| formula | symmetry | case | functional | remark | result |
|---|---|---|---|---|---|
| CH3F on the mixed cobalt/silicon-terminated CoSi (100) surface | - | - | detailed balance with unit sticking on r2SCAN+rVV10//rev-vdW-DF2 | the same calculation in rev-vdW-DF2 missed its lab check on binding energies; the slab's lower magnetic state isn't used | common logarithm of the desorption rate coefficient k_des in s⁻¹ at 200 °C 10.2; common logarithm of the desorption rate coefficient k_des in s⁻¹ at 300 °C 10.9; common logarithm of the desorption rate coefficient k_des in s⁻¹ at 400 °C 11.4 |
| gas-phase SiF3⁺ production via e⁻ + SiF3(O2CH) → SiF3⁺ + O2CH + 2e⁻ | - | - | PBE0-D3(BJ)//ωB97X-D3(BJ) | not checked against measurements | thermodynamic threshold energy at 0 K 14.36 eV |
| homogeneous gas-phase protolytic reaction between SiH2Cl2 and (CH3)2NNH2 producing SiHCl2NHN(CH3)2 and H2 | - | - | transition-state theory with Eckart tunneling on CCSD(T)//ωB97X-D3(BJ) | the same calculation in ωB97M-V missed its lab check on rates | log10 of the high-pressure-limit rate constant (cm³ molecule⁻¹ s⁻¹) at 100 °C -35.3; log10 of the high-pressure-limit rate constant (cm³ molecule⁻¹ s⁻¹) at 200 °C -31.3; log10 of the high-pressure-limit rate constant (cm³ molecule⁻¹ s⁻¹) at 300 °C -28.6; log10 of the high-pressure-limit rate constant (cm³ molecule⁻¹ s⁻¹) at 400 °C -26.6 |
| wurtzite GaN with Zn on 12.5% of the cation sites and Mo on 4.17% of the cation sites | - | stress-free, one quasi-random Ga40Zn6Mo2N48 cell, uniform polarization reversal through the layered hexagonal structure | r²SCAN | the same calculation in r2SCAN+rVV10 missed its lab check; real films switch at far lower fields | intrinsic coercive field for forward switching, from the steepest slope of the energy path 29.8 MV/cm; backward intrinsic coercive field (maximum-slope estimate from the switching path) 30.4 MV/cm |
| HfO2:Mn (Pca2₁, 3.12% cation-site substitution, 1.56% of O sites vacant for charge balance) | - | stress-free, one quasi-random Hf31MnO63 cell | r2SCAN+rVV10 | not checked against measurements | a-axis length 5.227 Å; lattice parameter b 5.015 Å; c-axis lattice constant 5.056 Å |
| low-density amorphous SiO2 | - | reaction Si-O + H2O → Si-OH + H-O of one molecule with one Si-O bond, at one 1.63 Å bond picked for a low transition state and for a low product, with the attacked Si bonded to 4 O, and the leaving O to 2 Si at an angle of 160° to the bond | transition-state theory on r2SCAN+rVV10 | not checked against measurements; the glass is a bond-switching model; may be several orders of magnitude too high; no tunnelling or back reaction | log10 of the reaction rate constant k in s⁻¹ at 25 °C, starting from the molecular precursor state beside the bond -2.8; log₁₀ of the pseudo-first-order rate constant per bond in s⁻¹, in equilibrium with gas at 1 bar and 25 °C -3.0 |
| gaseous Ta(OH)2 | - | name: dihydroxotantalum | ωB97M-V without VV10//ωB97X-D3(BJ) | not checked against measurements; a ground state's spin is unsure | static electronic polarizability (αxx + αyy + αzz)/3 10.2 Å³ |
| exchange reaction C2H4O2 + [AsO2(OH)2]⁻ ⇌ H2O + [AsO2(C2H3O2)(OH)]⁻ in aq. solution | - | ligand, in any protonation state: acetate | ωB97M-V/SMD//B3LYP-D4 with no outer waters | not checked against measurements, and ωB97M-V/SMD's mean absolute error on binding constants is 8.1 log units | decadic logarithm of Keq at 25 °C -4.0; standard molar Gibbs energy of reaction at 25 °C 22.9 kJ/mol |
| underdense amorphous InGaZnO4 of density 5.24 g/cm³ | - | Ga atom (bonded to 4 O at 1.82 to 1.95 Å), defect-free, quenched sample 1 | r²SCAN | such values missed their lab check; a learned potential made the glass | ⁷¹Ga quadrupole coupling constant (C_Q) 22.8 MHz; EFG tensor asymmetry 0.22 |
| Mo | Im-3m | Pd on Mo's site at the top of the slip by 1/2[1-11] on (110) | RPBE on r2SCAN geometries | not checked against measurements | ΔE_seg (site adjacent to the fault plane, nearest position, negative = segregation favored) -0.855 eV |
| W_3 cluster supported on a MoTe2 monolayer | - | lowest form found, unreacted with the surface | r2SCAN+rVV10 | this method missed its lab check; an atom lies within the surface; includes the cost of raising sunken adatoms to the surface; rests on an intact structure that is metastable against reacting with the surface; the flat form isn't level | per-atom dissociation energy of the supported cluster into isolated adatoms -1.23 eV; adatom detachment energy (one atom, final state an isolated adatom) 0.48 eV |
| gaseous Ga(nacnac) | - | nacnac: N,N'-dimethyl-2,4-pentanediiminato | PBE0-D3(BJ) | - | d(Ga-N), centre to ligand 2.043 Å; IAO partial charge of the central Ga atom 0.20 e; net atomic charge of the central gallium atom by Bader partitioning 0.59 e |
| aqueous conversion of [In(C2HO4)(H2O)6]²⁺ (pentagonal bipyramidal, singlet, ligand bound by 1 carboxyl O, protonated at carboxyl O) to [In(C2HO4)(H2O)5]²⁺ (octahedral, singlet, ligand bound by 1 carboxyl O, protonated at carboxyl O) | - | balanced by liquid water; ligand, in any protonation state: oxalate | r2SCAN-D4/SMD//B3LYP-D4 with no outer waters | not checked against measurements | ΔG° at 25 °C -14.3 kJ/mol |
| gaseous ReO2H⁺ | - | cation of: hydridodioxorhenium | ωB97M-V//ωB97X-D3(BJ) | - | spin multiplicity of the ground state 2 |
| freestanding HfO2 membrane with (011) faces and 6 cation layers, derived from the polar oIII polymorph (Pca2_1) | - | polar axis c, bare | r2SCAN+rVV10 | the same calculation in HSE06 missed its lab check; it may have no barrier to the lower form; only metastable; the k-mesh can miss a band edge | ionisation energy from the bulk band edge (polarisation's positive face) 6.02 eV; ionization energy from the bulk VBM at the negative polar surface 7.33 eV |
| restructured surface of fluorine-containing amorphous Al2O3 following uptake of 5.4 HF per nm² | - | removal of one surface atom as AlF3(g), 1.11 nm² cell | RPBE//r2SCAN+rVV10 | not checked against measurements; a rebuilt layer, which a real surface needn't reach; an upper bound; one patch of a glass that a learned potential made | ΔE_removal at the most favorable site found, with any ligands drawn from the surface 1.93 eV |
| elementary step SiBr2Cl* + * → SiBr2* + Cl* on TaSi2(10-12) with Si termination | - | - | harmonic transition-state theory on RPBE//rev-vdW-DF2 | - | log10 k_fwd (s⁻¹) at 200 °C 12.1; log10 k_fwd (s⁻¹) at 300 °C 12.2; log10 k_fwd (s⁻¹) at 400 °C 12.2; log10 of the reverse rate coefficient in s⁻¹ per surface site at 300 °C, for unit coverages of the reacting species 11.2 |
| tetragonal (P42/nmc) ZrO2 with Y on 3.12% of the cation sites and Nb on 3.12% of the cation sites | - | stress-free, one quasi-random Zr30YNbO64 cell | HSE06 on r2SCAN+rVV10 geometries | the same calculation in r2SCAN+rVV10 missed its lab check | energy above the polar orthorhombic phase (Pca2_1) 24.5 meV per formula unit |
| hydrogenated amorphous silicon, with 10% H (modelled as H12Si108) | - | reaction Si-Si + H2O → Si-OH + H-Si of one molecule with one Si-Si bond, at one 2.45 Å bond picked for a low transition state, with the attacked Si bonded to 1 H and 3 Si, and the leaving Si to 4 Si at angles of 109°, 119° and 122° to the bond, before the molecule comes | r2SCAN+rVV10 | a learned potential made the glass | Bader charge on Si at the site of attack 0.44 e; partial charge (Bader) on the leaving Si 0.04 e |
| antipolar o-HfO2 (Pbca) with 3.12% Ca cation substitution compensated by 1.56% vacancies on the O sublattice | - | clamped to the polar phase's (001) plane at 0% biaxial strain, in its own lowest orientation, one quasi-random Hf31CaO63 cell | LDA | not checked against measurements | min(apc, bpc, cpc) 4.981 Å; intermediate pseudocubic lattice constant 5.011 Å; longest edge of the pseudocubic cell 5.185 Å |
| gas-phase dissociation ZnEt(OEt) → ZnEt + OEt | - | - | PBE0-D3(BJ)//ωB97X-D3(BJ) | not checked against measurements; a structure keeps a stray imaginary mode | BDE at 0 K 3.44 eV |
| subsurface interstitial O under the Si-terminated CoSi2(111) surface | - | the most weakly bound atom of an adsorbed layer of 4.0 O atoms/nm² (2 per cell), with the others left on the surface, most stable site 2.58 to 5.16 Å deep | rev-vdW-DF2 | a whole plane shifted sideways, so it may depend on the slab's size | maximum host displacement Δr_max due to all O atoms in the cell 0.59 Å; substrate distortion energy E_dist per cell from all oxygen atoms combined 2.32 eV |
| the aqueous cleavage of the Si-N bond of Si(NH2)2F-N(SiH3)2 (a cluster model of silicon nitride) by OH⁻ | - | 3 further explicit waters, etchant at 1 mol/L, associative path | LC-ωPBE-D3(BJ)/SMD//B3LYP-D4 | this method missed its lab check | Gibbs free energy of the reactant complex relative to the separated reactants at 25 °C 39.1 kJ/mol; Gibbs energy of activation for TS1 measured from the separated reactants (Si-O formation and H transfer, 25 °C) 56.1 kJ/mol; free energy of the adduct intermediate relative to the isolated reactants at 25 °C -0.1 kJ/mol; G(TS2) − G(separated reactants) for the Si–N bond-breaking step at 25 °C 52.3 kJ/mol; product-complex free energy at 25 °C, referenced to the free reactants -24.1 kJ/mol |
| Si3Ge:B (P-4m2, 4.17% of Si sites, [B] = 1.5×10²¹ cm⁻³) | - | ordered alloy, periodic array of neutral dopants, site beside 4 Si, at the undoped r2SCAN lattice, site symmetry -42m, no spin-orbit coupling | TASK on r2SCAN geometries | not checked against measurements; another form is close in energy, and other methods may prefer it | Fermi level position below the VBM in a rigid-band model of the undoped host with the same number of holes 0.479 eV; D(EF) for rigid bands of the pure host at matched hole density 5.3e+21 per eV per cm³ |
| gas-phase dissociation GaMe2(dmp) → GaMe2 + dmp | - | dmp: 3-dimethylaminopropyl | B2GP-PLYP-D3(BJ)//ωB97X-D3(BJ) | not checked against measurements | BDE at 0 K 3.89 eV |
| amorphous multicomponent oxide with In, Ga and Zn cations in a mole ratio of 1:2:1 | - | O atom (bonded to 2 In, 1 Ga and 1 Zn at 1.93 to 2.27 Å), defect-free, quenched sample 2 | r²SCAN | such values missed their lab check; a learned potential made the glass | ¹⁷O quadrupole coupling constant (C_Q) -1.93 MHz; EFG tensor asymmetry 0.52 |
| β-Si3N4(0001) with 6.0 NH2 and 6.0 NH per nm² | - | etch step (*N)2(*NH)Si(NH2) + HF(g) → (*N)(*NH)SiF(NH2) + *NH (HF breaking the Si-N back bond (to *N)), 1.50 nm² cell | ωB97M-V//r2SCAN+rVV10 with a CCSD(T) cluster correction | r2SCAN+rVV10 missed its lab check on barriers; a higher saddle may lie on the way | intrinsic activation energy (relative to the adsorbed reactant) 1.93 eV; ETS relative to the separated reactants 1.30 eV |
| diamond cubic Si | - | substitutional Pt dopant, charge -1, spin 1/2, about C1 symmetry | PBEsol on HSE06 geometries | not the lowest state that a search found; the ground state is unsure | sum of Pt atomic spin populations 0.14 electrons; sum of Si atomic spin populations 0.86 electrons |
| solid Tm(C2H12B2N)3(thf) (C2H12B2N has SMILES [BH3-][N+]([BH3-])(C)C) | - | molecular crystal, space group P21/c, 4 formula units per primitive cell | rev-vdW-DF2 | this method missed its lab check on differences between like compounds; this functional's sublimation energies depend on the pseudopotentials | static sublimation energy without vibrational contributions 159.0 kJ/mol; enthalpy of sublimation at 298 K, estimated as the static sublimation energy minus 2RT 154.1 kJ/mol; negative of the intermolecular lattice energy 165.8 kJ/mol; ΔE_relax (isolated molecule, crystal geometry → optimized geometry) -6.7 kJ/mol |
| gas-phase dissociative electron attachment e⁻ + LaCl2(NMe2) → LaCl2⁻ + NMe2 | - | - | CCSD(T)//ωB97X-D3(BJ) | not checked against measurements | thermodynamic threshold energy at 0 K 2.35 eV |
| amorphous multicomponent oxide with In, Ga and Zn cations in a mole ratio of 2:1:3 | - | In atom (bonded to 6 O; 3.52 Å from the defect) at an O vacancy holding one H (charge -1; as H on metal; the missing O was bonded to 2 In and 1 Zn; nearest metals Zn at 1.8 Å, In at 2.1 Å, In at 2.3 Å, In at 3.3 Å and In at 3.4 Å) | r²SCAN | such values missed their lab check, which had only other elements; a learned potential made the glass; metals trap two of the electrons, and in HSE06 such forms are almost never as stable as charge +1; includes a lasting rearrangement of the glass | C_Q(¹¹⁵In) -166 MHz; EFG tensor asymmetry 0.82 |
| a free-standing (112) film of 8 cation layers cut from tetragonal (P42/nmc) ZrO2 | - | indexed on a 3.6 × 3.6 × 5.2 Å cell, bare | r2SCAN on r2SCAN+rVV10 geometries | not checked against measurements; it may have no barrier to the lower form; only metastable | surface energy (mean of both faces) 1.71 J/m^2; ΔE_tot w.r.t. the bulk P21/c phase 573.8 meV per cation; abs(E_vac(top face) − E_vac(bottom face)) 0.03 eV |